Calculated properties

Crystal, Space group, System, Theory, Electron work function [eV]
orthorhombic FeNbGe(010) slab, Amm2, "outermost layer Fe, subsurface Ge", r²SCAN, 4.30